DFT results

According to ωB97X-D3(BJ), gaseous SiClBr2I⁻ (doublet, anion of: dibromochloroiodosilane) has a largest Br-Si-Cl angle of 103 degrees, a smallest Br-Si-I angle of 100 degrees, a largest Br-Si-I angle of 149 degrees and a Cl-Si-I angle of 99 degrees.